Calculations on an O atom (bonded to 2 In and 2 Zn; 2.60 Å from the defect) at interstitial H (charge -1; as a hydroxyl; nearest metals Ga at 2.3 Å, In at 2.8 Å, In at 2.9 Å, In at 3.2 Å and In at 3.3 Å) in amorphous InGaZnO4 with HSE06 on r²SCAN geometries (remark: such values missed their lab check; a learned potential made the glass; it may ionize in a larger cell; metals trap two of the electrons, and in HSE06 such forms are almost never as stable as charge +1) yield a C_Q (e²qQ/h) of ¹⁷O of -1.44 MHz.